With MACE-MPA-0+D3(BJ) (machine-learned potential), we obtain for the (001) facet of scheelite-type PrAsO4 (d_slab = 11.5 Å) a surface energy of 1.03 J/m2.

With PBEsol, we obtain for gold incorporated on the nickel sublattice (site 1 of 2) in intermetallic Ni2CuAl [I-4m2, #119] (site fraction 1/16) a density of states within about 0.4 eV of the Fermi level of 0.665 states/eV per atom.

Calculations on the (10-10) facet of intermetallic ZrTi5 [P-62m, #189] (d_slab = 8.9 Å) with r2SCAN yield a mean distance to the nearest neighbour of 2.843 Å, a distance between the film's outermost nuclei of 7.283 Å and a shortest distance between two atoms of 2.819 Å.

With HSE06, we obtain for Hg substituting for Ga in Ca3Ag3Ga [P-1] (1 in 4) a density of states within about 0.4 eV of the Fermi level of 0.477 states/eV per atom.

Calculations on lead incorporated on the tin sublattice (site 3 of 6) in Sn6SiGe7 [R3m, #160] (5.56% Pb doping) with HSE06 yield a calculated widest gap near the Fermi level of 0.248 eV and a calculated gap between filled and empty levels of 0.248 eV.

Calculations on intermetallic MnPd4 [I4/m, #87] with PBEsol+SOC (remark: not the ground state) yield a net magnetic moment of 0.96 μB/atom.

With SCAN+rVV10, we obtain for Ru3Pt [P63/mmc] a density of states within about 0.4 eV of the Fermi level of 1.029 states/eV per atom.

Calculations on the (010) facet of potassium cadmium tin phosphide K2Cd3SnP4 [Cm, #8] (d_slab = 6.4 Å) with PET-MAD-S 1.6+D3(BJ) (machine-learned potential) yield a surface energy of 0.70 J/m2.